Q: What does r2SCAN+rVV10 give for Cs2ThI8 [C2/m]?
A: The formation energy is -1.27 eV/atom.

Q: What does r2SCAN+U give for Tl3CaNi2F9 [P-3m1]?
A: The formation energy is -2.55 eV/atom.